Compound, Space group, Method, Result
monoclinic Ca2GaSnN, P2_1/m, r²SCAN, density of states at the Fermi energy including spin-orbit interaction 0.09 per eV per atom
cubic Cs2LiAsBr6, Fm-3m, r2SCAN+rVV10, centroid of the occupied Br 4p PDOS (E_VBM = 0) -1.48 eV
orthorhombic BaAg2AuZn, Imm2, r²SCAN, reflectivity at 450 nm 65 %; reflectivity at 550 nm 61 %; reflectivity at 633 nm 66 %; reflectivity at 650 nm 67 %
tetragonal FrGdS4, P4/nbm, r2SCAN+rVV10, abs(m_spin) on Gd (SOC) 6.96 μ_B
trigonal AgPd2O3, P-3m1, r2SCAN shifted to the HSE06 gap, n(E ⊥ c) at 589 nm 4.97; refractive index for 589 nm light polarised parallel to the c-axis 3.67
orthorhombic LaBeH5, Imm2, r²SCAN, ε2^inter(3 eV) 2.7; ε2^inter(5 eV) 7.3
tetragonal YZrSb, I4/mmm, r2SCAN+rVV10, bulk modulus under hydrostatic loading 82.4 GPa
cubic MgAg2Zn, Fm-3m, r²SCAN, average Mg Bader charge 1.59 e; average Ag Bader charge -0.83 e; average Zn Bader charge 0.06 e
monoclinic Y(SeO3)F, P2_1/c, r2SCAN with spin–orbit coupling, r2SCAN gap with SOC 4.81 eV
monoclinic Au5Si2Te7, C2, r2SCAN+rVV10, volume per atom 29.0 Å³/atom
monoclinic PtCrSe4, C2/m, r2SCAN+rVV10, electronic DOS at the Fermi energy 0.39 per eV per atom
monoclinic Nb2NiSe2S4, C2/m, r2SCAN+rVV10, E_form -0.90 eV atom⁻¹
Mn2FeRu, F-43m, r²SCAN, avg. Bader vol. (Mn) 11.8 Å3; avg. Bader vol. (Fe) 12.1 Å3; avg. Bader vol. (Ru) 18.8 Å3
Pd8SnBi2, Immm, r²SCAN, ρλ along the worst axis 21.3 ×10⁻¹⁶ Ω m²
tetragonal HfMn2Ga4, I4/mmm, r²SCAN, electronic DOS at the Fermi energy 0.37 per eV per atom
tetragonal MgAg6Zn, P4/mmm, r²SCAN, avg. Bader vol. (Mg) 6.1 Å3; avg. Bader vol. (Ag) 19.3 Å3; avg. Bader vol. (Zn) 14.0 Å3
LaNi2Al, Pmma, r²SCAN, ε2^inter(0.5 eV) 83; ε2^inter(0.75 eV) 63; ε2^inter(1 eV) 38; ε2^inter(1.25 eV) 31; ε2^inter(1.5 eV) 24; ε2^inter(2 eV) 16
monoclinic C10H15NO3, P2_1, r2SCAN+rVV10, calculated bandgap energy 4.87 eV
monoclinic Na2PdO3, C2/m, r2SCAN with spin–orbit coupling, spin splitting of the valence band 0.00 meV; VB spin-splitting coefficient α 0.00 eV Å; spin-orbit-induced spin splitting in the conduction band 0.00 meV; spin-splitting coefficient αCB 0.00 eV Å
Rb2KPuO5, Immm, r²SCAN, E_form -2.24 eV atom⁻¹
K2Li2NpTe4, C2/m, r2SCAN+rVV10, density of states effective mass for electrons 10 m0; effective DOS Nc (T = 300 K) 8.3e+20 cm⁻³; separation between the lowest conduction band and the next one of the same spin 0.00 eV; hole effective mass mh* 1.2 m0; hole density-of-states effective mass 1.7 m0; VB effective density of states at room temperature 5.6e+19 cm⁻³
Ca2Cu3AlGe4, P-4m2, r²SCAN, volume per atom 17.7 Å³/atom
rock-salt SnP, Fm-3m, r²SCAN, volume-specific absorption cross-section σ_abs/V of a small sphere in H₂O (400–700 nm) 7.5 μm²/μm³; volume-specific absorption cross-section σ_abs/V of a small sphere in H₂O (700–1350 nm) 6.9 μm²/μm³
monoclinic NaBeInBr4, P2_1/m, r2SCAN+rVV10 shifted to the HSE06 gap, photon energy hν at the 1 per micron onset of direct absorption 4.52 eV; calculated absorption onset energy minus bandgap 0.53 eV; photon energy hν at the 10 per micron onset of direct absorption 4.58 eV; direct contribution to the absorption coefficient at 589 nm 0.00 per μm; η_max of an ideal 0.5 μm thick solar cell (direct transitions only) 0.0 %